Relaxed structures from a DFT study of the reaction HI* → H* + I* on Mo(110) precovered with 6.2 Br per nm²

They can include metastable forms and reference structures, such as a clean host or a free molecule. Learned potentials proposed many of the starting structures, and made any amorphous part.

A slab (Br7Mo64), relaxed in rev-vdW-DF2 with the first 32 atoms held:
71
Lattice="10.9074 0 0 -3.6358 10.2836 0 0 0 22.5" pbc="T T F"
Mo 0 0 6
Mo 2.727 0 6
Mo 5.454 0 6
Mo 8.181 0 6
Mo -0.909 2.571 6
Mo 1.818 2.571 6
Mo 4.545 2.571 6
Mo 7.272 2.571 6
Mo -1.818 5.142 6
Mo 0.909 5.142 6
Mo 3.636 5.142 6
Mo 6.363 5.142 6
Mo -2.727 7.713 6
Mo 0 7.713 6
Mo 2.727 7.713 6
Mo 5.454 7.713 6
Mo 0.909 1.285 8.226
Mo 3.636 1.285 8.226
Mo 6.363 1.285 8.226
Mo 9.089 1.285 8.226
Mo 0 3.856 8.226
Mo 2.727 3.856 8.226
Mo 5.454 3.856 8.226
Mo 8.181 3.856 8.226
Mo -0.909 6.427 8.226
Mo 1.818 6.427 8.226
Mo 4.545 6.427 8.226
Mo 7.272 6.427 8.226
Mo -1.818 8.998 8.226
Mo 0.909 8.998 8.226
Mo 3.636 8.998 8.226
Mo 6.363 8.998 8.226
Mo 1.832 10.274 10.409
Mo 2.717 0.007 10.48
Mo 10.892 0.012 10.452
Mo 1.83 2.562 10.454
Mo 4.535 2.577 10.48
Mo 7.26 2.571 10.451
Mo 9.997 2.568 10.475
Mo -1.803 5.131 10.451
Mo 0.911 5.144 10.475
Mo 6.361 5.144 10.482
Mo 3.62 5.152 10.452
Mo -0.004 7.723 10.45
Mo 2.742 7.714 10.471
Mo 5.468 7.703 10.471
Mo 8.178 7.713 10.482
Mo 4.548 10.269 10.471
Mo 3.726 1.222 12.541
Mo 0.042 3.827 12.546
Mo 9.048 1.296 12.562
Mo 5.405 3.908 12.572
Mo 7.332 6.385 12.571
Mo 1.795 6.463 12.563
Mo -1.883 9.027 12.572
Mo 3.564 9.05 12.561
Mo 0.906 1.279 12.738
Mo 6.401 1.29 12.659
Mo 8.173 3.849 12.739
Mo 2.733 3.862 12.739
Mo -0.904 6.439 12.739
Mo 4.551 6.423 12.742
Mo 0.918 8.961 12.659
Mo 6.368 8.995 12.742
Br 10.133 0.555 14.803
Br 2.603 2.017 14.753
Br 6.493 2.942 14.774
Br -1.078 4.619 14.769
Br 2.853 5.688 14.803
Br 6.219 7.171 14.783
Br -0.61 8.323 14.774
